| Compound | System | Method | Remark | Vertical charge transition level above the Si VBM (charge +2 → +1) [eV] | Reorganisation energy released in charge state +1 after vertical charge transition from +2 [eV] | Mass-weighted atomic displacement on charge capture or emission, ΔQ (+2/+1) [amu^½ Å] |
|---|---|---|---|---|---|---|
| an O vacancy near the interface of SiO2 on Si(110) | 0.2 Å into the amorphous SiO2 from interface 1, at a site bonded to 2 Si | HSE06 | one site in one model; one charge is only metastable; not converged with the cell's size; this method missed its lab check | 0.13 | 0.22 | 2.2 |